RPBE//rev-vdW-DF2 run on H2O* dissociation into OH* and H* on the Si-terminated (112) surface of tetragonal MoSi2 with 12.1 preadsorbed O atoms per nm², 1.24 nm² cell (remark: the surface itself rearranges; the layer has a lower arrangement that the search missed; may include a further rebuilding of the surface) finished: activation barrier from the adsorbed reactant = 0.84 eV
r2SCAN+rVV10//rev-vdW-DF2 run on N2H4* → 2 NH2* on Cl-precovered Mo(110) (8.9 Cl/nm²), 1.12 nm² cell (remark: the same calculation in rev-vdW-DF2 missed its lab check on clean surfaces' barriers; the layer rearranges into a higher form than its reference, and a lower one may exist) finished: activation barrier from the adsorbed reactant = 0.73 eV, reverse activation barrier from the separately adsorbed products = 2.40 eV, energy of the transition state less that on the clean surface, both relative to the gas = 1.74 eV